Calculated properties

Compound, Space group, Functional, Mixing enthalpy with respect to Pc HfZrO4 and Pc HfTiO4 [meV atom⁻¹]
Hf2ZrTiO8, P1, RPBE, 9.867